Computed values

## Zr4MoC4 in I4/m
PET-OMat-S (machine-learned potential) results
bulk modulus: 194 GPa

## Zr6Ge2N in P-31m, -2% biaxial strain in the (11-20) plane
HISS results
cell volume per atom: 20.0 Å³ per atom

## Mg4CuPdGe2 in P-6m2
PBEsol results
formation enthalpy: -0.25 eV/atom

## TiWCo3 in Cc
PBEsol results
cell volume per atom: 12.2 Å³ per atom